Simulation summary

PBE0 gives Sc2AlGaN4 (Cm) a calculated electronic band gap of 2.93 eV.